DFT results

Crystal; Symmetry; Case; Functional; Remark; Result
In2AsP; #122; P vacancy defect; r2SCAN+rVV10 with HSE06 band edges; further charges may be stable; 300 K emission peak width (FWHM) for capture of a VBM hole by the -1 charge state 0.24 eV
HfNiPtCu(1 0 1) slab; #119; terminated by Cu over Pt; DFT (r2SCAN); -; workfunction 4.6 eV
Ag2CuTaTe4; P-42m; (100) surface, ending in half a plane of Ag over 2 Te; r2SCAN+rVV10; -; specific surface energy 0.4 J/m2
Hf7ZrO16; #1; Zr self-interstitial; r2SCAN with HSE06 band edges; further charges may be stable; "charge-state transition level (4+/3+) referenced to the VBM 3.63 eV; charge-state transition level (4+/3+) under the CBM 2.27 eV; charge-state transition level (3+/1+) referenced to the VBM 3.73 eV; charge-state transition level (3+/1+) under the CBM 2.17 eV; charge-state transition level (1+/0) referenced to the VBM 4.12 eV; charge-state transition level (1+/0) under the CBM 1.79 eV"
Y5Hf3N8; #166; -; DFT (r2SCAN); -; volume 13 Å3/atom
chalcopyrite CuBS2(1 0 2) slab; -; terminated by S over Cu2B2S2, from the bulk band edges; DFT (r2SCAN); -; IP 5.4 eV
Ba3Ta6Si4O26; P-62m; neutral Ta vacancy, Ta-rich; DFT (r2SCAN); -; formation enthalpy 16.6 eV
La2SiO5; C2/c; N on O's site, site 8f at 0.12 0.22 0.31; r2SCAN with HSE06 band edges; -; "no. of unpaired electrons for defect charge +1 2; no. of unpaired electrons for defect charge 0 1; no. of unpaired electrons for defect charge -1 0.00"
Ba4Zr3TiO12; P4/mmm; (101) surface, ending in half a plane of BaO over TiO2 and, on the other side, ending in half a plane of BaO over ZrO2, BaO and ZrO2; DFT (r2SCAN); -; "mean specific surface energy 1.13 J/m2; average isotropic surface stress (positive = tensile) 0.5 N/m"
yttrium sesquioxide (Y2O3); -; vacancy-mediated F diffusion on the O sublattice, bixbyite, singly positive; RPA+ on HSE06's orbitals; this method missed its lab check; migration energy Em for 3D transport 2.16 eV
Sc4AgGaAl2(10-11) slab; #166; terminated by a half layer of Ag over Sc; DFT (r2SCAN); -; specific surface energy 1.5 J/m2
CuScS2; #156; vanadium substitutional on Sc; hybrid DFT (HSE06); -; "charge-state transition level (0/1-) referenced to the VBM 0.70 eV; charge-state transition level (0/1-) under the CBM 1.19 eV"
AlCrSbO6(1 1 0) slab; #102; terminated by 3 O over Al2Cr2Sb2O6; r2SCAN+U; -; specific surface energy 1.1 J/m2
MoGe2; Pnma; (100) surface, ending in Ge over Ge and 2 Mo; DFT (r2SCAN); -; workfunction 4.8 eV
tetragonal perovskite strontium hafnium oxide; -; Sr vacancy defect, in the growth that favours it most; r2SCAN with HSE06 band edges; The perfect crystal gains by a distortion that a defect or a carrier set off in another calculation, so it is probably unstable at 0 K, and these numbers are for the undistorted form; E_form (EF at midgap) -0.28 eV
Cu2InBSe4; #82; Si substitutional on B, in the growth that favours it most; r2SCAN with HSE06 band edges; -; E_form (EF at midgap) 0.74 eV